1. non-crystalline In-Zn oxide of metal composition In:Zn = 5:1, O atom (bonded to 3 In and 1 Zn; 2.88 Å from the defect) at interstitial H (charge +1; as a hydroxyl; nearest metals In at 2.4 Å, Zn at 2.5 Å, In at 2.6 Å, Zn at 2.9 Å and In at 3.2 Å): LAK on r²SCAN geometries (remark: such values missed their lab check; a learned potential made the glass) quadrupole coupling C_Q of ¹⁷O 1.48 MHz